{"formula": "low-density amorphous InGaZnO₄ (4.75 g/cm³) with one O atom replaced by N", "case": "O site with Ga–O = 1.81 Å and In–O = 2.05, 2.21 Å before defect formation", "xc": "DD-PBE0", "remark": "a learned potential made the glass; not checked against measurements, and a related check on crystals missed; a single hole may be bound too weakly; one site in one model; may include the glass's own relaxation", "effective electron–electron correlation energy U [eV]": 0.92}
{"formula": "interstitial C at the interfaces of SiO₂ with both polar surfaces of 4H-SiC", "case": "0.7 Å into the 4H-SiC from interface 2, the C face, (000-1), of 4H-SiC against SiO2, bonded to 1 C + 3 Si at charge +2, bonded to 1 C + 1 H + 2 Si at charge -2", "xc": "HISS", "remark": "one site in one model; the defect moves or rebonds away from this site; its depth differs with its charge; the same calculation in HSE06 missed its lab check", "effective correlation energy U (negative for negative-U behavior), charge state 0 [eV]": 1.24, "effective correlation energy U (negative for negative-U behavior), charge state -1 [eV]": 1.42}